Task: estimate the r2SCAN+rVV10 result for a single Mo adatom on Si-substituted Cu(111) (Si in 1/4 of the top layer) (remark: not checked against measurements; functionals disagree on its spin; the added element's arrangement is assumed).
Answer: hopping diffusion barrier E_hop along the lowest-barrier direction 0.326 eV

Task: estimate the HSE06 result for oxygen-doped wurtzite AlN (6.25% of the anion sites) with 2.08% compensating cation vacancies (stress-free, Al47N45O3 cell) (remark: not checked against measurements).
Answer: a-axis lattice parameter 3.106 Å and c 4.958 Å

Q: What does r2SCAN with HSE06 band edges give for interstitial As in B4C (space group Cm) (remark: a lower state may be missing; such peaks were too low in GaN)?
A: The emission peak energy for radiative electron capture in charge state 0 is 1.09 eV.

Q: What does ωB97M-V/SMD//B3LYP-D4 give for the aqueous-phase oxidation of Ge(GeH3)(SiH3)(OH)-SiH3 (a model cluster for SiGe) with H2O2 at the Ge-Si bond (3 further explicit waters, etchant at 1 mol/L, multistep oxidation) (remark: this method missed its lab check; no saddle was found, so a constrained structure stands in for it)?
A: The free energy of the second transition state (Ge–Si bond breaking) relative to the isolated reactants at 25 °C is 47.7 kJ/mol.

Q: What does r2SCAN+rVV10 give for the reaction MoO2Br2 → MoOBr2* + O* on Ru(0001) (clean surface) (1.01 nm² cell) (remark: this method missed its lab check on barriers; a higher saddle may lie on the way; a lower path may exist; a structure isn't fully relaxed; the adsorbed molecule has a nearly broken bond)?
A: The transition-state energy relative to the adsorbed state is 1.57 eV.

Task: estimate the rev-vdW-DF2//r2SCAN+rVV10 result for MoCl5 adsorbed on a full inhibitor layer of acetic acid (bound by AcOH → C2H3O2* + ½ H2; 6.8 per nm²), less one molecule per cell, on bare Co(0001) (1.47 nm² cell) (remark: not checked against measurements; it binds more strongly between the inhibitors; the adsorbed precursor is ionized, so this holds only at about one per cell).
Answer: adsorption energy for molecular (undissociated) adsorption, negative if favourable -1.48 eV

Task: estimate the ωB97M-V/SMD//B3LYP-D4 result for the wet-etch reaction in which aqueous NH2O⁻ breaks the Ge-Ge bond of germanium modeled as a Ge(GeH3)(OH)2-GeH3 cluster (3 further explicit waters, etchant at 1 mol/L, associative path) (remark: this method missed its lab check; ωB97M-V's barriers for Ge and SiGe are far above those from measured etch rates).
Answer: Gibbs free energy of activation ΔG‡ at 25 °C for the greatest climb from the reactants or any previously reached minimum 71.9 kJ/mol, per-bond log10 TST rate (rate in s⁻¹) for 1 M etchant at T = 25 °C 0.2 and common logarithm of the per-bond second-order rate constant k_2 in L mol⁻¹ s⁻¹ (Eyring theory, 25 °C, infinite dilution) 0.5

Q: What does LDA on r2SCAN geometries give for slip by 1/3[-1-123] on (11-22) in CdSe (space group P63mc) (between atomic planes 1.39 Å apart) (remark: not checked against measurements)?
A: The unstable stacking fault energy γ_usf with in-plane relaxation also allowed is 878 mJ/m².

Q: What does r2SCAN give for substitutional Au (Au_W) in W (tungsten) (remark: the same calculation in PBEsol missed its lab check)?
A: The relaxation volume ΔV_rel is 1.5 Å³, the dE_f/dε for biaxial strain in the (110) plane, tension positive is -35 meV/% and the strain derivative of the defect formation energy under uniaxial tension along [100] is -14 meV/%.

Q: What does RPBE-D3//r2SCAN+rVV10 give for NH3 adsorbed on clean Si(100)-(2×2), primitive cell, buckled dimers (coverage 0.85 per nm², intact) (remark: the same calculation in r2SCAN+rVV10 missed its lab check)?
A: The E_ads (negative for stable adsorption) is -1.33 eV.

Task: estimate the r2SCAN-D4/SMD//B3LYP-D4 result for Sn-O bond scission in Sn(OH)3-OSi(OH)3 (Sn silicate cluster model) by H2O2 in water without O-O bond cleavage (3 further explicit waters, etchant at 1 mol/L, a path on which the metal first binds the new group) (remark: this method missed its lab check; the metal has fewer neighbors than in many solids, so may react far more easily than its film; the metal may hold too few waters; ωB97M-V's barriers on metals are below measured ones; forms with a further bridge, which can be much lower, were left out).
Answer: Gibbs free energy of activation ΔG‡ at 25 °C for the greatest climb from the reactants or any previously reached minimum 46.9 kJ/mol and per-bond log10 TST rate (rate in s⁻¹) for 1 M etchant at T = 25 °C 4.6

Task: estimate the one-shot HSE06 on r2SCAN+rVV10 orbitals and geometries result for the 9-cation-layer unsupported (100) slab of anatase TiO2 (space group I41/amd) (bare) (remark: not checked against measurements; the k-mesh can miss a band edge).
Answer: E_vac − E_VBM averaged over both surfaces 8.07 eV

Task: estimate the r2SCAN ΔSCF result for an In atom (with a share of the trapped electrons; neighbours O at 2.10, 2.23, 2.25, 2.36 and 2.44 Å; nearest metal In at 2.79 Å; 5.1 Å from the defect) at interstitial H (charge -1; as a hydroxyl; nearest metals Zn at 2.4 Å, Ga at 2.5 Å, Ga at 2.5 Å, In at 2.7 Å and Zn at 3.2 Å) in InGaZnO4 in the amorphous state (remark: not checked against measurements; a learned potential made the glass; metals trap two of the electrons, and in HSE06 such forms are almost never as stable as charge +1; includes a lasting rearrangement of the glass; without the cell's charged background, about 0.2 eV higher per unit of positive charge).
Answer: ΔE_B(In 3d) with respect to the pristine-film In average -0.36 eV

Task: estimate the PBE0-D3(BJ) on r2SCAN+rVV10 geometries result for the reaction Si-O + HF → Si-F + H-O of one molecule with one Si-O bond in amorphous SiOCN with 11 at.% H (Si40O40N18C10H14 model) (at one 1.65 Å bond picked for a low transition state, with the attacked Si bonded to 1 O, 2 N and 1 C, and the leaving O to 2 Si at an angle of 121° to the bond) (remark: the same calculation in r2SCAN+rVV10 missed its lab check on reaction energies; the glass is a bond-switching model).
Answer: energy of reaction from the separated gas molecule and glass, negative when energetically favored -0.15 eV

Q: What does PBE0-D3(BJ)/SMD//B3LYP-D4 with no outer waters give for the aqueous half-reaction [Mn(OH)2(H2O)4]⁺ + H⁺ + e⁻ ⇌ [Mn(OH)(H2O)5]⁺ (remark: the same calculation in ωB97M-V/SMD missed its lab check; the method's mean absolute error on like measurements is 0.38 V)?
A: The standard-state reduction potential referenced to SHE is 1.07 V.

Task: estimate the RPBE//rev-vdW-DF2 result for CH3CH(CH3)NCHC adsorbed on the (111) facet of CoSi2 with Si as the terminating layer (remark: the same calculation in rev-vdW-DF2 missed its lab check).
Answer: reaction energy to form it from the gases CH4, NH3 and H2 6.27 eV

Task: estimate the HSE06 on r2SCAN geometries result for an In atom (bonded to 4 O and 1 H; to 4 O without the defect; 2.31 Å from the defect) at interstitial H (charge -1; as H on metal; nearest metals Zn at 1.6 Å, In at 2.1 Å, In at 2.3 Å, Zn at 2.6 Å and Zn at 3.1 Å) in amorphous In-Zn-O with In:Zn = 1:1 (remark: such values missed their lab check, which had only other elements; a learned potential made the glass; usually not the lowest form at this charge; includes a lasting rearrangement of the glass).
Answer: ¹¹⁵In quadrupolar coupling constant C_Q 239 MHz

Q: What does RPBE//rev-vdW-DF2 give for the elementary step SiI4* + * → SiI3* + I* on NbSi2(10-12) with Si termination (remark: it probably has a faster way to split)?
A: The transition-state energy referenced to the vapour-phase reactant is 0.52 eV.

Task: estimate the PBEsol result for Ti randomly substituted for Ta in TaC (tantalum monocarbide) (space group Fm-3m) (12.0 per 100 lattice sites, or 24% of the Ta sites).
Answer: atomic RMSD from ideal lattice sites 0.02 Å and largest principal strain against the perfect crystal at equal volume (in any cell, uncertain by up to 2 points) 0.1 %

Q: What does PW6B95-D3(BJ)//ωB97X-D3(BJ) give for the gas-phase silylation TaI5 + SiH2Cl2 → Ta(SiHCl2)I4 + HI (remark: not checked against measurements)?
A: The enthalpy of reaction at 298 K is 84.3 kJ/mol.

Q: What does HSE06 give for V_O near the a-HfO2/a-In2O3 interface (4.2 Å into the amorphous In2O3 from interface 2, at a site bonded to 4 In) (remark: one site in one model; one charge is only metastable; the defect moves or rebonds away from this site; not converged with the cell's size; a lower structure may be missing; this method missed its lab check)?
A: The (+2/0) charge transition level above the a-In2O3 VBM is 3.50 eV, the (+2/0) charge transition level below the CBM of amorphous In2O3 is -1.47 eV, the (+2/0) charge transition level above the a-HfO2 VBM is 3.57 eV and the (+2/0) charge transition level below the CBM of amorphous HfO2 is 1.99 eV.

Q: What does r2SCAN+rVV10 give for the band of the rock of NH2 bonded to Si (one mode per cell) at the reacting site after the step N-MoCl4* + NH3 → N-MoCl3(NH2)* + HCl (earlier: MoCl5 binds at N-H and loses Cl as HCl; one surface proton had also moved) on β-Si3N4(0001) covered with NH2 (6.0 nm⁻²) and NH (6.0 nm⁻²) (1.5 nm² cell) (remark: such values missed their lab check in r2SCAN+rVV10; the product may have lower forms; less sure, as it couples to atoms that were held)?
A: The harmonic frequency ω is 863 cm⁻¹ and the harmonic frequency of the deuterated isotopologue (D replacing H) is 652 cm⁻¹.

Task: estimate the harmonic transition-state theory on rev-vdW-DF2 result for the reaction CH3C(CH3)C(CH3)CH3* → CH3C(CH2)C(CH3)CH3* + H* on Ru/Si-terminated CsCl-type RuSi(110) (remark: this method missed its lab check on barriers).
Answer: log10 k_f(200 °C) in s⁻¹ 5.1, log10 k_f(300 °C) in s⁻¹ 6.5, log10 k_f(400 °C) in s⁻¹ 7.4, log10 of the backward rate constant in site⁻¹ s⁻¹ at 300 °C and unit coverages 6.8 and common logarithm of the reaction probability per molecule striking the surface from the gas at 300 °C -6.2

Task: estimate the transition-state theory on optB88-vdW//r2SCAN+rVV10 result for the reaction O-H* + HfI4 → O-HfI3* + HI at a full inhibitor layer of acetylacetone (enol) (bound by Hacac + OH* → C5H7O2* + H2O; 3.3 per nm²), less one molecule per cell, on amorphous HfO2 with 6.7 OH per nm² (1.19 nm² cell, gas at 10 Pa) (remark: not checked against measurements; an unconfirmed saddle; one patch of a glass that a learned potential made; the separated products may be too high; with estimated vibrations).
Answer: log10 of the net rate per site in s⁻¹ at 150 °C, for this reaction in the absence of competing ones -0.4, log10 of the net rate per site in s⁻¹ at 250 °C, for this reaction in the absence of competing ones 0.3 and log10 of the net rate per site in s⁻¹ at 350 °C, for this reaction in the absence of competing ones 0.0